Calculated properties

Crystal	System	Theory	Density of states within about 0.4 eV of the Fermi energy [states/eV per atom]
CsCl-type RuV	Ca dopant on a vanadium site, 25% Ca doping	AM05	0.993